DFT results

gaseous W(CO)2⁺, quartet, cation of: dicarbonyltungsten by r2SCAN-D4//ωB97X-D3(BJ) (remark: a ground state's spin is unsure) => spin-state splitting E_sextet − E_quartet (no ZPE) 0.32 eV
gaseous RuBr4⁻, quartet, anion of: ruthenium tetrabromide by PBE0-D3(BJ)//ωB97X-D3(BJ) (remark: a ground state's spin is unsure) => spin-state splitting E_sextet − E_quartet (no ZPE) -0.01 eV, electronic spin-state splitting E_doublet − E_quartet 0.36 eV
gaseous RuF2⁺, quartet, cation of: ruthenium difluoride by PBE0-D3(BJ)//ωB97X-D3(BJ) => spin-state splitting E_sextet − E_quartet (no ZPE) 0.23 eV
gaseous W(N2)⁻, quartet, anion of: (dinitrogen)tungsten by PBE0-D3(BJ)//ωB97X-D3(BJ) (remark: a ground state's spin is unsure) => spin-state splitting E_sextet − E_quartet (no ZPE) 0.18 eV
gaseous ReH3⁻, quartet, anion of: rhenium trihydride by r2SCAN-D4//ωB97X-D3(BJ) (remark: the ion may have a lower form) => spin-state splitting E_sextet − E_quartet (no ZPE) 0.01 eV
gaseous FeCp(OH)⁺, quartet, cation of: (cyclopentadienyl)(hydroxo)iron by r2SCAN-D4//ωB97X-D3(BJ) (remark: a ground state's spin is unsure) => spin-state splitting E_sextet − E_quartet (no ZPE) 0.15 eV, electronic spin-state splitting E_doublet − E_quartet 0.10 eV
gaseous RuCl4⁻, quartet, anion of: ruthenium tetrachloride by PBE0-D3(BJ)//ωB97X-D3(BJ) => spin-state splitting E_sextet − E_quartet (no ZPE) 0.19 eV, electronic spin-state splitting E_doublet − E_quartet 0.53 eV
gaseous Mo(OH)2⁻, quartet, anion of: dihydroxomolybdenum by PBE0-D3(BJ)//ωB97X-D3(BJ) => spin-state splitting E_sextet − E_quartet (no ZPE) 0.07 eV
gaseous WCl2⁻, quartet, anion of: tungsten dichloride by r2SCAN-D4//ωB97X-D3(BJ) (remark: a ground state's spin is unsure) => spin-state splitting E_sextet − E_quartet (no ZPE) -0.41 eV
gaseous CrBr2⁺, quartet, cation of: chromium dibromide by r2SCAN-D4//ωB97X-D3(BJ) => spin-state splitting E_sextet − E_quartet (no ZPE) 0.70 eV
gaseous CoOCl⁺, quartet, cation of: chlorooxocobalt by PBE0-D3(BJ)//ωB97X-D3(BJ) (remark: a ground state's spin is unsure) => spin-state splitting E_sextet − E_quartet (no ZPE) 0.04 eV
gaseous CoO(OH)⁺, quartet, cation of: hydroxooxocobalt by r2SCAN-D4//ωB97X-D3(BJ) (remark: a ground state's spin is unsure) => spin-state splitting E_sextet − E_quartet (no ZPE) 0.07 eV
gaseous CoOCl2, name: dichlorooxocobalt by r2SCAN-D4//ωB97X-D3(BJ) => spin-state splitting E_sextet − E_quartet (no ZPE) 0.60 eV
gaseous RuCl2Br2⁻, quartet, anion of: dibromodichlororuthenium by PBE0-D3(BJ)//ωB97X-D3(BJ) => spin-state splitting E_sextet − E_quartet (no ZPE) 0.07 eV, electronic spin-state splitting E_doublet − E_quartet 0.42 eV
gaseous OsI, name: osmium monoiodide by r2SCAN-D4//ωB97X-D3(BJ) (remark: an electronic state is unsure) => spin-state splitting E_sextet − E_quartet (no ZPE) 0.33 eV
gaseous RuBr3, name: ruthenium tribromide by ωB97M-V//ωB97X-D3(BJ) => spin-state splitting E_sextet − E_quartet (no ZPE) 0.31 eV, electronic spin-state splitting E_doublet − E_quartet 0.40 eV
gaseous VI⁻, quartet, anion of: vanadium monoiodide by r2SCAN-D4//ωB97X-D3(BJ) (remark: a ground state's spin is unsure) => spin-state splitting E_sextet − E_quartet (no ZPE) -0.22 eV
gaseous Mn(MeCp)(CO)2⁺, quartet, cation of: dicarbonyl(methylcyclopentadienyl)manganese by ωB97M-V//ωB97X-D3(BJ) => spin-state splitting E_sextet − E_quartet (no ZPE) 0.21 eV
gaseous FeCpCl⁺, quartet, cation of: chloro(cyclopentadienyl)iron by B2GP-PLYP-D3(BJ)//ωB97X-D3(BJ) (remark: a ground state's spin is unsure) => spin-state splitting E_sextet − E_quartet (no ZPE) -0.23 eV, electronic spin-state splitting E_doublet − E_quartet 0.72 eV
gaseous WCp, name: (cyclopentadienyl)tungsten by B2GP-PLYP-D3(BJ)//ωB97X-D3(BJ) (remark: a ground state's spin is unsure; a structure keeps a stray imaginary mode) => spin-state splitting E_sextet − E_quartet (no ZPE) 0.23 eV
gaseous CoOF2, name: difluorooxocobalt by r2SCAN-D4//ωB97X-D3(BJ) => spin-state splitting E_sextet − E_quartet (no ZPE) 0.64 eV
gaseous RuFCl⁺, quartet, cation of: chlorofluororuthenium by B2GP-PLYP-D3(BJ)//ωB97X-D3(BJ) => spin-state splitting E_sextet − E_quartet (no ZPE) 0.07 eV
gaseous Cr(CO)2⁻, quartet, anion of: dicarbonylchromium by r2SCAN-D4//ωB97X-D3(BJ) (remark: the sextet is spin-contaminated, so the true gap may differ much; a ground state's spin is unsure) => spin-state splitting E_sextet − E_quartet (no ZPE) -0.20 eV